Simulation summary

We ran r²SCAN on B interstitial at the coincidence-site interface between Si-terminated CoSi2(111) and N-terminated WC-type TaN(0001) (one solute atom per 0.86 nm², with TaN strained -2.2% and -2.2% to fit a 7:12 surface-cell match at 10.9° rotation) (remark: not checked against measurements; an idealized interface, with no sites tried inside the TaN; it's nearly two separate defects in one place; a lower structure may exist; the clean interface may be only metastable; on the faces it's nearly two separate defects; the conductor would break within itself first; the fracture surfaces are metastable) and found that its free-surface segregation energy from its most stable form, which pushes one Co off its site into an interstice, in bulk CoSi2 (negative if bound) (solute on the CoSi2 fracture surface) is -0.78 eV.